## c-indium oxide, substitutional iron on the indium site, site In (S6), q = +1, 4 unpaired electrons, free-carrier scattering off
HSE06 (partly with r2SCAN force constants) + T-matrix and Boltzmann transport results
remark: the same calculation in r2SCAN missed its lab check on dopants that give free carriers; the defect's scattering is probably a little low; leaves out scattering by the defect's spin or reorientation; the change in the bonds probably reaches beyond the atoms calculated
concentration of defects at which the phonon thermal conductivity at 300 K falls by 10%: 1.2e+20 cm⁻³

## 3C-SiC in F-43m, Ga on C's site, charge +1, 2 unpaired electrons, no free-carrier scattering
r2SCAN + T-matrix and Boltzmann transport results
remark: this method missed its lab check on dopants that give free carriers; the defect's scattering is probably a little low; leaves out scattering by the defect's spin or reorientation; may not be converged in the phonon mesh; rough, as its electronic state depends on the k-points
concentration of defects at which the phonon thermal conductivity at 300 K falls by 10%: 1.1e+18 cm⁻³
concentration of defects at which the phonon thermal conductivity at 300 K falls by 50%: 3e+19 cm⁻³

## zincblende boron phosphide, substitutional copper on the boron site, defect charge -2, carrier-phonon scattering not included
PBEsol (partly with r2SCAN force constants) + T-matrix and Boltzmann transport results
remark: the same calculation in r2SCAN missed its lab check on dopants that give free carriers; from a small supercell, whose images affect the defect strongly
concentration of defects at which the phonon thermal conductivity at 300 K falls by 10%: 1.3e+18 cm⁻³
concentration of defects at which the phonon thermal conductivity at 300 K falls by 50%: 3e+19 cm⁻³

## wurtzite InN in P63mc, C on In's site, charge +1, C relaxed off the site, no free-carrier scattering, averaged over directions
PBEsol (partly with r2SCAN force constants) + T-matrix and Boltzmann transport results
remark: the same calculation in r2SCAN missed its lab check on dopants that give free carriers; the defect's scattering is probably a little low; from a small supercell, whose images affect the defect strongly; the host's gap nearly or wholly closes in this functional
concentration of defects at which the phonon thermal conductivity at 300 K falls by 10%: 1.3e+18 cm⁻³
concentration of defects at which the phonon thermal conductivity at 300 K falls by 50%: 1.8e+19 cm⁻³

## ZnTe in F-43m, Sn on Te's site, charge -2, no free-carrier scattering
HSE06 (partly with r2SCAN force constants) + T-matrix and Boltzmann transport results
remark: the same calculation in r2SCAN missed its lab check on dopants that give free carriers; the defect's scattering is probably a little low; the change in the bonds probably reaches beyond the atoms calculated
concentration of defects at which the phonon thermal conductivity at 300 K falls by 10%: 2.6e+19 cm⁻³
concentration of defects at which the phonon thermal conductivity at 300 K falls by 50%: 3.7e+20 cm⁻³

## beta-gallium oxide, substitutional iron on the gallium site, Ga_oct site, q = +1, 2 unpaired electrons, phonon–free-carrier scattering neglected, directional average
r2SCAN + T-matrix and Boltzmann transport results
remark: this method missed its lab check on dopants that give free carriers; the defect's scattering is probably a little low; leaves out scattering by the defect's spin or reorientation; the change in the bonds probably reaches beyond the atoms calculated
concentration of defects at which the phonon thermal conductivity at 300 K falls by 10%: 2.1e+20 cm⁻³

## zinc oxide, substitutional gold on the zinc site, q = +1, Au displaced from the lattice site, without electron-phonon scattering, isotropic average
r2SCAN + T-matrix and Boltzmann transport results
remark: this method missed its lab check on dopants that give free carriers; the defect's scattering is probably a little low; sensitive to a small gap between the defect's levels
concentration of defects at which the phonon thermal conductivity at 300 K falls by 10%: 7e+18 cm⁻³
concentration of defects at which the phonon thermal conductivity at 300 K falls by 50%: 1.3e+20 cm⁻³

## monoclinic zirconia, vacancy on O's site, neutral defect on a four-coordinate oxygen site, orientationally averaged
r2SCAN + T-matrix and Boltzmann transport results
remark: this method missed its lab check; the host's anharmonic force constants fit less well than usual; a lower structure may have been missed; this charge state may not be the stable one
concentration of defects at which the phonon thermal conductivity at 300 K falls by 10%: 2.5e+20 cm⁻³

## magnesium oxide, copper in an interstitial position, charge state +2, 1 unpaired electron, free-carrier scattering neglected
HSE06 (partly with r2SCAN force constants) + T-matrix and Boltzmann transport results
remark: the same calculation in r2SCAN missed its lab check on dopants that give free carriers; the defect's scattering is probably a little low; leaves out scattering by the defect's spin or reorientation; may not be converged in the phonon mesh; rough, as an atom is too loosely held to be harmonic
concentration of defects at which the phonon thermal conductivity at 300 K falls by 10%: 7.2e+18 cm⁻³
concentration of defects at which the phonon thermal conductivity at 300 K falls by 50%: 1.1e+20 cm⁻³

## gallium nitride, iron in an interstitial position, q = +3, S = 5/2, without phonon–carrier scattering, orientational average
HSE06 (partly with r2SCAN force constants) + T-matrix and Boltzmann transport results
remark: the same calculation in r2SCAN missed its lab check on dopants that give free carriers; the defect's scattering is probably a little low; leaves out scattering by the defect's spin or reorientation
concentration of defects at which the phonon thermal conductivity at 300 K falls by 10%: 3.4e+18 cm⁻³
concentration of defects at which the phonon thermal conductivity at 300 K falls by 50%: 5.4e+19 cm⁻³

## gallium arsenide, platinum in an interstitial position, zero net charge
PBEsol (partly with r2SCAN force constants) + T-matrix and Boltzmann transport results
remark: the same calculation in r2SCAN missed its lab check; rough, as an atom is too loosely held to be harmonic
concentration of defects at which the phonon thermal conductivity at 300 K falls by 10%: 3.7e+18 cm⁻³
concentration of defects at which the phonon thermal conductivity at 300 K falls by 50%: 5.7e+19 cm⁻³

## carbon in Fd-3m, cubic, calcium at a substitutional site, zero net charge
PBEsol (partly with r2SCAN force constants) + T-matrix and Boltzmann transport results
remark: the same calculation in r2SCAN missed its lab check; rough, as its electronic state depends on the k-points; the force constants are rough; sensitive to a small gap between the defect's levels
concentration of defects at which the phonon thermal conductivity at 300 K falls by 10%: 1.2e+18 cm⁻³
concentration of defects at which the phonon thermal conductivity at 300 K falls by 50%: 1.6e+19 cm⁻³

## gallium antimonide, zinc in an interstitial position, zero net charge
r2SCAN + T-matrix and Boltzmann transport results
remark: this method missed its lab check
concentration of defects at which the phonon thermal conductivity at 300 K falls by 10%: 3.4e+18 cm⁻³
concentration of defects at which the phonon thermal conductivity at 300 K falls by 50%: 7.4e+19 cm⁻³

## zincblende boron nitride, substitutional hydrogen on the nitrogen site, neutral, H relaxed off-center
HSE06 (partly with r2SCAN force constants) + T-matrix and Boltzmann transport results
remark: the same calculation in r2SCAN missed its lab check; from a small supercell, whose images affect the defect strongly; rough, as a distortion around the defect is nearly unstable
concentration of defects at which the phonon thermal conductivity at 300 K falls by 10%: 2.3e+18 cm⁻³
concentration of defects at which the phonon thermal conductivity at 300 K falls by 50%: 3.9e+19 cm⁻³

## indium arsenide, substitutional tungsten on the indium site, net charge: +1, unpaired electrons: 2, free-carrier scattering omitted
r2SCAN + T-matrix and Boltzmann transport results
remark: this method missed its lab check on dopants that give free carriers; the defect's scattering is probably a little low; leaves out scattering by the defect's spin or reorientation; the host's gap nearly or wholly closes in this functional
concentration of defects at which the phonon thermal conductivity at 300 K falls by 10%: 2.8e+19 cm⁻³
concentration of defects at which the phonon thermal conductivity at 300 K falls by 50%: 4.1e+20 cm⁻³